First-principles data

Within RPBE on r2SCAN+rVV10 geometries, one Sn atom on free-standing graphene with a divacancy whose 4 rim atoms are replaced by N and O in turn (remark: the same calculation in r2SCAN+rVV10 missed its lab check) is found to have a depth of the deepest binding site below the free-atom energy (positive if bound) of 1.60 eV, an ETS − E_free atom for penetration through the sheet of 0.52 eV, an energy at the most stable site relative to an adatom on the pristine sheet of -1.62 eV and a saddle-point energy for permeation through the sheet, relative to an adatom on the pristine sheet of 0.50 eV.

The Mo_Cu + B_i defect complex in copper (Cu) (Fm-3m, no. 225) (108-atom host supercell) was studied in PBEsol on rescaled r2SCAN geometries (remark: not checked against measurements; the lone B has another site of nearly the same energy), where its E_bind for the most energetically favourable geometry found (positive if bound) equals 0.604 eV.

Within r2SCAN+rVV10, one Ni atom on free-standing pristine monolayer InSe (remark: this method missed its lab check) is found to have a depth of the deepest binding site below the free-atom energy (positive if bound) of 3.74 eV, an ETS − E_free atom for penetration through the sheet of -2.32 eV, an energy change on moving one Ni atom from the bulk to its most stable site of 1.10 eV and an energy change on moving one Ni atom from the bulk to the transition state for crossing the sheet of 2.53 eV.

A pair of O atoms occupying interstitial sites in aluminium (Al) (Fm-3m, no. 225) (pair at 2.34 Å in a cell of 108 lattice sites, bridged by 2 host atoms, 4 Al in the first shell of each O) was studied in RPBE on rescaled r2SCAN geometries (remark: not checked against measurements; takes r2SCAN's k-mesh correction, which is too large for this functional), where its binding energy (positive for attraction) equals 0.069 eV.

The defect pair formed by two off-centre O-on-Ni substitutionals in nickel monoaluminide (NiAl) (Pm-3m, no. 221) (CsCl type structure, 108-site supercell, 2.64 Å apart, on lattice sites 2.86 Å apart, sharing no host neighbours, one O beside 1 Ni and 4 Al, one O beside 4 Al) was studied in RPBE on rescaled r2SCAN geometries (remark: not checked against measurements; may include binding to the vacancy beside O; the interaction reaches far, so further shells and periodic images may matter), where its binding energy (positive for attraction) equals 1.181 eV.

Within RPBE on r2SCAN+rVV10 geometries, Cd on free-standing graphene with an O_4 divacancy (O substituting rim carbons) (remark: the same calculation in r2SCAN+rVV10 missed its lab check) is found to have a depth of the deepest binding site below the free-atom energy (positive if bound) of -0.17 eV, an ETS − E_free atom for penetration through the sheet of 3.08 eV, an energy at the most stable site relative to an adatom on the pristine sheet of 0.05 eV and a saddle-point energy for permeation through the sheet, relative to an adatom on the pristine sheet of 2.96 eV.

one Re atom on free-standing monolayer h-BN with a single B vacancy whose 3 rim atoms are replaced by O was studied in HSE06+rVV10 on r2SCAN+rVV10 geometries (remark: the same calculation in r2SCAN+rVV10 missed its lab check; a second code binds it more weakly), where its depth of the deepest binding site below the free-atom energy (positive if bound) equals 0.11 eV.

Within HSE06+rVV10 on r2SCAN+rVV10 geometries, lone Na atom on a substrate-free pristine 1H-MoSe2 single layer (remark: the same calculation in r2SCAN+rVV10 missed its lab check) is found to have a depth of the deepest binding site below the free-atom energy (positive if bound) of 1.16 eV and an ETS − E_free atom for penetration through the sheet of 4.36 eV.

Within HSE06+rVV10 on r2SCAN+rVV10 geometries, Pd adatom on free-standing 1L 1H-WSe2 with a V_W + 3V_Se defect complex of adjacent sites, cut from the upper face (remark: the same calculation in r2SCAN+rVV10 missed its lab check) is found to have a depth of the deepest binding site below the free-atom energy (positive if bound) of 4.46 eV, an ETS − E_free atom for penetration through the sheet of -3.98 eV, an energy at the most stable site relative to an adatom on the pristine sheet of -2.58 eV and a saddle-point energy for permeation through the sheet, relative to an adatom on the pristine sheet of -2.10 eV.

Within rev-vdW-DF2 on r2SCAN+rVV10 geometries, one Rh atom on free-standing graphene with a divacancy (remark: the same calculation in r2SCAN+rVV10 missed its lab check) is found to have a depth of the deepest binding site below the free-atom energy (positive if bound) of 6.79 eV, an ETS − E_free atom for penetration through the sheet of -6.08 eV, an energy at the most stable site relative to an adatom on the pristine sheet of -5.02 eV and a saddle-point energy for permeation through the sheet, relative to an adatom on the pristine sheet of -4.31 eV.

one Fe atom on free-standing pristine monolayer 1H-WS2 was studied in r2SCAN+rVV10 (remark: this method missed its lab check), where its depth of the deepest binding site below the free-atom energy (positive if bound) equals 1.65 eV, its ETS − E_free atom for penetration through the sheet equals 0.96 eV, its energy change on moving one Fe atom from the bulk to its most stable site equals 3.23 eV and its energy change on moving one Fe atom from the bulk to the transition state for crossing the sheet equals 5.84 eV.

one calcium atom on an unsupported, defect-free monolayer of InSe was studied in rev-vdW-DF2 on r2SCAN+rVV10 geometries (remark: the same calculation in r2SCAN+rVV10 missed its lab check), where its depth of the deepest binding site below the free-atom energy (positive if bound) equals 2.90 eV.

one K adatom on free-standing monolayer 1H-MoS2 with one Mo replaced by Nb was studied in HSE06+rVV10 on r2SCAN+rVV10 geometries (remark: the same calculation in r2SCAN+rVV10 missed its lab check), where its depth of the deepest binding site below the free-atom energy (positive if bound) equals 3.87 eV, its ETS − E_free atom for penetration through the sheet equals 7.76 eV, its energy at the most stable site relative to an adatom on the pristine sheet equals -1.95 eV and its saddle-point energy for permeation through the sheet, relative to an adatom on the pristine sheet equals 9.68 eV.

a single Hf adatom on suspended graphene with a tetravacancy made by removing one C atom and its three neighbours, each of its 6 edge atoms terminated by one H was studied in HSE06+rVV10 on r2SCAN+rVV10 geometries (remark: the same calculation in r2SCAN+rVV10 missed its lab check; a lower state that displaces an atom of the sheet isn't counted), where its depth of the deepest binding site below the free-atom energy (positive if bound) equals 3.38 eV and its energy at the most stable site relative to an adatom on the pristine sheet equals -1.75 eV.

one cesium atom on an unsupported 1H-MoSe2 monolayer with a pair of selenium vacancies stacked directly above one another in the two faces was studied in HSE06+rVV10 on r2SCAN+rVV10 geometries (remark: the same calculation in r2SCAN+rVV10 missed its lab check), where its depth of the deepest binding site below the free-atom energy (positive if bound) equals 3.06 eV, its ETS − E_free atom for penetration through the sheet equals 1.04 eV, its energy at the most stable site relative to an adatom on the pristine sheet equals -1.25 eV and its saddle-point energy for permeation through the sheet, relative to an adatom on the pristine sheet equals 2.86 eV.

one Au atom on a substrate-free 1H-MoSe2 single layer with an isolated Se vacancy in the upper atomic plane of Se was studied in rev-vdW-DF2 on r2SCAN+rVV10 geometries (remark: the same calculation in r2SCAN+rVV10 missed its lab check), where its depth of the deepest binding site below the free-atom energy (positive if bound) equals 3.07 eV, its ETS − E_free atom for penetration through the sheet equals 2.06 eV, its energy at the most stable site relative to an adatom on the pristine sheet equals -2.13 eV and its saddle-point energy for permeation through the sheet, relative to an adatom on the pristine sheet equals 3.00 eV.